Simulation summary

Crystal, Symmetry, Case, Functional, Result
FrRbSb3, #69, "substitutional tin on the antimony site (site 1 of 2), 1 out of 18", r2SCAN, a 9.694 angstrom; length of lattice vector c 17.99 angstrom; average distance from the impurity site to the 2 nearest atoms 2.789 angstrom; relative change in volume per atom 0.579 %
Y2CuO4, #64, "substitutional lutetium on the yttrium site, 1 out of 8", r2SCAN, a 11.73 angstrom; lattice constant b 5.442 angstrom; length of lattice vector c 5.439 angstrom; average distance from the impurity site to the 6 nearest atoms 2.259 angstrom; relative change in volume per atom -0.433 %
Ga3AlP3As, #25, "substitutional lead on the aluminum site, 1 out of 4", r2SCAN, a 3.919 angstrom; lattice constant b 3.935 angstrom; length of lattice vector c 11.14 angstrom; average distance from the impurity site to the 4 nearest atoms 2.688 angstrom; relative change in volume per atom 2.668 %
zirconium germanate (ZrGeO4), #15, "substitutional lead on the zirconium site, 1 out of 4", r2SCAN, a 6.920 angstrom; lattice constant b 10.73 angstrom; length of lattice vector c 4.892 angstrom; average distance from the impurity site to the 8 nearest atoms 2.277 angstrom; relative change in volume per atom 1.877 %
AuSnAs, #156, "substitutional aluminum on the tin site, 1 out of 9", r2SCAN, a 3.941 angstrom; length of lattice vector c 4.786 angstrom; average distance from the impurity site to the 6 nearest atoms 2.635 angstrom; relative change in volume per atom -1.160 %
hexagonal Mn3Ge, -, "substitutional rhodium on the germanium site, 1 out of 6", r2SCAN, a 5.536 angstrom; length of lattice vector c 4.453 angstrom; average distance from the impurity site to the 12 nearest atoms 2.740 angstrom; relative change in volume per atom 4.561 %
L21 Co2FeAl, -, "substitutional gallium on the aluminum site, 1 out of 8", r2SCAN, a 5.661 angstrom; average distance from the impurity site to the 8 nearest atoms 2.455 angstrom; relative change in volume per atom 0.094 %
W5Mo3, P4/mmm, -, r2SCAN, a 3.162 angstrom; length of lattice vector c 12.65 angstrom